First-principles data

Formula, Space group, System, Functional, Remark, Result
2H-MoS2, P63/mmc, Ba on Mo's site, DD-RSH-CAM, not converged with the cell's size, charge-state transition level (0/−1) referenced to the VBM 0.19 eV; charge-state transition level (0/−1) under the CBM 1.28 eV
monoclinic IGZO, P2/m, "point defect Fe_Ga, Ga and Zn ordered in rows, charge +1, spin 2, about Cs symmetry, nucleus: Fe with 5 O at 1.81 to 1.98 Å, part of the defect and with the most spin", DFT-HSE06, "transition-metal guests' couplings missed their lab check; the orbital term is left out, and may be large", "⁵⁷Fe principal HFCC (least of the three by magnitude) -13.2 MHz; ⁵⁷Fe hyperfine coupling constant A_2 (principal values A_1, A_2, A_3 in order of magnitude) -13.6 MHz; ⁵⁷Fe HFC tensor eigenvalue of greatest magnitude -24.1 MHz; ⁵⁷Fe Fermi contact hyperfine term due to core spin polarization -30.2 MHz"
the gas-phase dissociation InMeF(dmp) → InMe(dmp) + F, -, dmp: 3-dimethylaminopropyl, r2SCAN-D4//ωB97X-D3(BJ), not checked against measurements, D_0 5.40 eV
4H-silicon carbide, -, "point defect Ga_Si, in its lowest form at each charge", DFT-r2SCAN, not checked against measurements, "relaxation volume ΔV_rel of the 0 charge state 4.2 Å^3; slope of the defect formation energy versus biaxial strain in the (001) plane (tensile positive) for charge state 0 -75 meV/%; rate of change of the formation energy with uniaxial-stress tensile strain along [100], q = 0, lowest value over orientations -80 meV/%; dE_f/dε for uniaxial stress ∥ [100] (ε > 0 in tension, q = 0, max. over orientations) -5 meV/%"
reaction of the HF2⁻ anion with Si(OH)3–OSi(OH)3 (model compound for SiO2) that cleaves the Si–O linkage in water, -, "1 further explicit water, etchant at 1 mol/L, associative path", LC-ωPBE-D3(BJ)/SMD//B3LYP-D4, "this method missed its lab check; the change with temperature is unreliable; with so few waters the separated reactants lie too high, so the etchant seems too reactive", log10 of the per-bond transition state theory rate in s⁻¹ at 80 °C in 1 M etchant 5.8
isolated Ge⁰–W⁰ atom pair, -, "lowest electronic state found, classical scattering by the repulsive part of the potential, by centre-of-mass energy", scalar-relativistic r2SCAN, not checked against measurements, transport cross-section σ_tr at E = 100 eV 4.59 Å²; transport cross-section σ_tr at E = 300 eV 2.94 Å²; transport cross-section σ_tr at E = 1000 eV 1.66 Å²; transport cross-section σ_tr at E = 3000 eV 0.939 Å²
bare TiSi2 (001) substrate (C54 phase), -, "surface Ti atom (bonded to H and 7 Si, and to C and Ga of the adsorbate; level with the adsorbate-free surface's top heavy atom) beside reacted GaMe3 (split into C2H6Ga (on Si and Ti) and CH3 (on Si and Ti)), coverage 0.64 per nm²", r2SCAN ΔSCF on r2SCAN+rVV10 geometries, "its lab check passed, but had no case like this; the thin slab distorts; the surface is metastable, as it has a lower form; other products may be lower", "Ti 2p3/2 core-level shift with respect to the substrate line 0.49 eV; Ti 2p3/2 CLS in the initial-state approximation, relative to the substrate peak 0.88 eV; final-state relaxation term in BE(Ti 2p3/2) − BE(substrate Ti 2p3/2) -0.39 eV"
the aqueous reaction H2O + Zr(OH)3(NHZr(OH)3) → Zr(OH)3(NH2) + Zr(OH)4, -, "undissociated molecules at 1 mol/L in pure water, no explicit solvent", PBE0-D3(BJ)/SMD//B3LYP-D4, checked against only a few measurements, reaction free energy at 25 °C -70.0 kJ mol⁻¹
amorphous In-Ga-Zn oxide (In:Ga:Zn = 2:1:1), -, "O atom (bonded to 2 In and 1 Ga at 1.87 to 2.10 Å), defect-free, quenched sample 3", r2SCAN with semicore states, such values missed their lab check; a learned potential made the glass, ¹⁷O quadrupole coupling constant (C_Q) 4.14 MHz
missing O atom near the interface of amorphous Al2O3 with amorphous InGaZnO4, -, "2.4 Å into the amorphous InGaZnO4 from interface 1, at a site bonded to 2 Ga + 1 Zn", TASK, one site in one model; the glass itself may hold the carrier; a nearby site is lower; a lower state of another sort isn't counted; not converged with the cell's size; a lower structure may be missing; the same calculation in HSE06 missed its lab check, "E(+2/0) − E_V, with E_V of amorphous InGaZnO4 1.87 eV"
isolated Ne⁰–Y⁰ atom pair, -, "lowest electronic state found, relative to the separate atoms", scalar-relativistic LDA, not checked against measurements, interaction energy at a separation of 0.2 Å 7471.1 eV; interaction energy at a separation of 0.25 Å 4689.7 eV; interaction energy at a separation of 0.3 Å 3068.1 eV; interaction energy at a separation of 0.35 Å 2088.5 eV; interaction energy at a separation of 0.4 Å 1477.6 eV; interaction energy at a separation of 0.45 Å 1081.8 eV
a-HfO2 with an OH site density of 6.7 sites/nm², -, "reaction [C6H5S]* + Hf(NMe2)4 → NMe2* + [C6H5S]Hf(NMe2)3 (Hf(NMe2)4 = tetrakis(dimethylamido)hafnium) at a full inhibitor layer of benzenethiol (bound by PhSH + OH* → C6H5S* + H2O; 4.2 per nm²), 1.19 nm² cell, gas at 10 Pa", transition-state theory on optB88-vdW//r2SCAN+rVV10, "not checked against measurements; from a constrained structure, not a true saddle; one patch of a glass that a learned potential made; with estimated vibrations", "common logarithm of the net per-site reaction rate in s⁻¹ at 150 °C, competition from other reactions ignored -26.5; common logarithm of the net per-site reaction rate in s⁻¹ at 250 °C, competition from other reactions ignored -22.9; common logarithm of the net per-site reaction rate in s⁻¹ at 350 °C, competition from other reactions ignored -20.5"
CoCp2 adsorbed on bare monoclinic ZrO2(-111), -, "coverage 0.75 per nm², intact", RPBE-D3//r2SCAN+rVV10, not checked against measurements, adsorption energy E_ads (negative = exothermic) -0.88 eV
formation of S⁺ and RuS2 by cleavage of the rearranged molecular ion RuS3⁺ in the gas phase, -, -, ωB97M-V//ωB97X-D3(BJ), "not checked against measurements; unsure, as CCSD(T) disagrees; the double hybrid and the other functionals disagree; spin-contaminated; a ground state's spin is unsure", dissociation energy at 0 K 6.08 eV
"Si(100)-(2×1), with one H on each dimer atom versus amorphous SiO2 with 4.1 OH per nm²", -, "initial uptake of tricarbonyl(trimethylenemethane)ruthenium after the inhibitor acetic acid (100 Pa; a layer with a one-molecule gap in each cell wherever it stays), precursor at 10 Pa", transition-state theory on ωB97M-V//r2SCAN+rVV10 (no better than guessing on published processes), "r2SCAN+rVV10 missed its lab check on sticking probabilities; first steps on ideal surfaces, not a film's selectivity; one patch of a glass that a learned potential made; the reference surface relaxed to a lower form; the slab has a lower form; this approach missed its lab check on selectivity; uptake on H-terminated Si is rough", log10 of the ratio of the uptake rate on H-terminated Si to that on SiO2 at 150 °C -3.4
gaseous Si(CF3), -, name: (trifluoromethyl)silicon, ωB97M-V//ωB97X-D3(BJ), -, Si 3p AO contribution to the excess-electron MO (optimized anion) 94 %; root-mean-square (RMS) radius of the orbital occupied by the extra electron in the geometry-optimized anion 1.9 Å
"Si0.5Ge0.5(100), with OH on each dimer's Si and H on its Ge, on alternate sides of the row", -, "etch step (*Ge)2(*GeH)Si(OH) + HCl(g) → (*Ge)2(*GeH)SiCl + H2O(g) (HCl replacing OH), at the Si that starts bonded to O at 1.66, Ge at 2.39, Ge at 2.39 and Ge at 2.46 Å, whose 1.66 Å bond breaks, 1.22 nm² cell", HSE06-D3(BJ)//r2SCAN+rVV10, "its k-points omit Γ, so the gap may be too wide; one random arrangement of the alloy", "theoretical thin-slab energy gap before the reaction step, taking surface states into account 1.89 eV; pre-reaction highest occupied energy level of the slab with respect to vacuum -4.99 eV; vacuum-referenced lowest unoccupied eigenvalue of the slab prior to the step -3.10 eV; theoretical thin-slab energy gap at the reaction saddle point, taking surface states into account 1.90 eV; theoretical gap between the highest occupied and lowest unoccupied levels of the thin slab, surface states included, after the step and loss of any gaseous product 1.91 eV; E_HOMO of the reacted slab (E_vac = 0, any gas product removed) -5.16 eV"
"columnar-ordered Sc-substituted wurtzite GaN (Sc on 16.7% of cation sites, filled columns parallel to the c axis)", -, "stress-free, Ga40Sc8N48 cell, lowest unconstrained path found for polarization reversal in 48 formula units", DFT (LDA), not checked against measurements, ferroelectric switching barrier 100.2 meV per formula unit
gas-phase electron-impact dissociative ionization InF(NH2)2 + e⁻ → F⁺ + In(NH2)2 + 2e⁻, -, -, PBE0-D3(BJ)//ωB97X-D3(BJ), not checked against measurements, thermochemical threshold at 0 K 22.16 eV
"bare NiSi(010), in the setting Pnma, whose b is the shortest axis", -, "C atom (bonded to N and 2 C) of intact adsorbed aniline, coverage 0.89 per nm²", PBEsol ΔSCF on r2SCAN+rVV10 geometries, "its lab check passed, but had no case like this; the thin slab distorts; the surface is metastable, as it has a lower form", C 1s core-level binding energy relative to E_F (calibrated against one experimental peak) 285.69 eV
gas-phase PH2⁺ production via e⁻ + PH2(CF3) → PH2⁺ + CF3 + 2e⁻, -, -, CCSD(T)//ωB97X-D3(BJ), not checked against measurements, thermochemical threshold at 0 K 12.86 eV
isolated Zn⁰–Lu⁰ atom pair, -, "lowest electronic state found, spin-unrestricted", scalar-relativistic r2SCAN, -, ⟨S**2⟩ at r = 1.4 Å 3.76; ⟨S**2⟩ at r = 1.5 Å 3.76; ⟨S**2⟩ at r = 1.6 Å 3.76; ⟨S**2⟩ at r = 1.8 Å 3.76; ⟨S**2⟩ at r = 2 Å 3.76; ⟨S**2⟩ at r = 2.2 Å 1.00
amorphous InZnO_x (In/Zn = 1/2), -, "Zn atom (bonded to 4 O at 1.94 to 2.07 Å), defect-free, quenched sample 2", LAK on r2SCAN geometries, such values missed their lab check; a learned potential made the glass, ⁶⁷Zn quadrupole coupling constant (C_Q) -19.6 MHz
Sn on Ga's site with added H near the interface of amorphous SiO2 on amorphous InGaZnO4 (model 2), -, 6.3 Å into the amorphous InGaZnO4 from interface 1, DFT-HSE06, one site in one model; not checked against measurements, "E_bind (> 0 if bound) relative to interstitial H 5.0 Å into amorphous InGaZnO4, E_F at VBM (a-InGaZnO4) 0.56 eV; binding energy (positive if bound) relative to interstitial H 5.0 Å into the amorphous InGaZnO4, Fermi level at the CBM of amorphous InGaZnO4 0.56 eV"
single molybdenum adatom on Cu(111) whose surface layer is a quarter In, -, -, r2SCAN+rVV10, not checked against measurements; functionals disagree on its spin; the added element's arrangement is assumed, lowest-barrier direction's hop activation energy 0.457 eV; activation barrier for atomic exchange between the adatom and the surface layer 1.052 eV
tetragonal KCu4Se3, P4/mmm, r2SCAN structure, HSE06 + Boltzmann transport with a constant mean free path, not checked against measurements, "three-axis average of the transverse orbital MR at a field-mean free path product of 100 T nm 0.81 %; three-axis average of the transverse orbital MR at a field-mean free path product of 1000 T nm 36 %; relative resistivity change from orbital motion in a longitudinal magnetic field, averaged over three axes at Bℓ = 100 T nm 0.25 %; relative resistivity change from orbital motion in a longitudinal magnetic field, averaged over three axes at Bℓ = 1000 T nm 3.3 %"
a-Si3N4 with 4.3 NH2/nm² and 4.3 NH/nm², -, "reaction N-H* + Hf(NMe2)4 → N-Hf(NMe2)3* + HNMe2 (Hf(NMe2)4 = tetrakis(dimethylamido)hafnium), 1.16 nm² cell", r2SCAN+rVV10, not checked against measurements; includes a surface proton's move; its edge-sharing tetrahedra may be unusually reactive; one patch of a glass that a learned potential made; the slab has a lower form, "reaction energy from the separated reactants to the adsorbed products -0.98 eV; reaction energy from the separated reactants to the separated products -0.33 eV; ΔE_r for non-interacting reactants going to non-interacting products, with the surface annealed -1.11 eV; gaseous product desorption energy 0.65 eV"
"metal-insulator-metal stack (amorphous SiO2, Mo(110) electrodes, O excess of 1.8 atoms/nm²)", -, O atom (bonded to 2 Si at 1.62 Å with an angle of 139°; 4.4 Å into the amorphous SiO2 from the electrode's outer plane) in a stack, r2SCAN ΔSCF, "atoms' shifts narrowly missed their lab check; one small model of the interface; the stack has a lower, rebuilt form; the oxide's binding energies are probably too high", O 1s core-level binding energy referenced to E_F and calibrated against one experimental peak 532.85 eV
c-silicon, -, "point defect Ta_i, in the lowest form on its migration path", DFT-HSE06, the same calculation in r2SCAN missed its lab check, "lowest principal value of the force dipole tensor at defect charge q = 0 (positive when it dilates the crystal) 3.4 eV; intermediate eigenvalue of the elastic dipole tensor in charge state 0 (positive for lattice expansion) 3.4 eV; P_1 in the 0 charge state (elastic dipole principal values ordered P_1 ≥ P_2 ≥ P_3, positive for dilatation of the crystal) 4.9 eV"
the aqueous cleavage of the Si-Ge bond of Si(OSiH3)3-GeH3 (a cluster model of SiGe under its native oxide) by water, -, "3 further explicit waters, in pure water, associative path", ωB97M-V/SMD//B3LYP-D4, this method missed its lab check, E_el(product complex) − E_el(separated reactants) -128.5 kJ mol⁻¹
aqueous complexation of [MoO(OH)3(H2O)] by HF to produce [MoOF(OH)2(H2O)2], -, -, PBE0-D3(BJ)/SMD//B3LYP-D4 with 12 explicit outer waters, "not checked against measurements, and ωB97M-V/SMD's mean absolute error on binding constants is 1.8 log units", decimal logarithm of the equilibrium constant K at 25 °C 3.2
clean Mo(110), -, "reaction MoCp2H2 → C10H11Mo* + H* (by C-H scission; MoCp2H2 = bis(cyclopentadienyl)dihydridomolybdenum) at a full inhibitor layer of bis(dimethylamino)dimethylsilane (bound by SiMe2(NMe2)2 → SiC6H17N2* + ½ H2; 2.0 per nm²), 1.54 nm² cell", optB88-vdW//r2SCAN+rVV10, "not checked against measurements; the inhibitors move aside, over an unknown barrier", reaction energy from the separated reactants to the adsorbed products -0.87 eV